1. AlB$_4$N$_5$ (I-4m2): DFT (PBEsol) (remark: without LO-TO splitting) highest optical phonon frequency at Γ 1189 1/cm
2. In$_4$HgSb$_4$S (R3m): DFT (PBEsol) (remark: without LO-TO splitting) highest optical phonon frequency at Γ 292 1/cm
3. InNaGeO$_4$ (I-4): MACE-MPA-0 (machine-learned potential) (remark: without LO-TO splitting) highest optical phonon frequency at Γ 738 1/cm
4. ordered Ga$_{0.375}$Al$_{0.625}$ (Cmmm): hybrid DFT (HSE06) (remark: doubtful: it relaxed to a cell whose proportions differ from the given one's by over 8%; without LO-TO splitting) highest optical phonon frequency at Γ 283 1/cm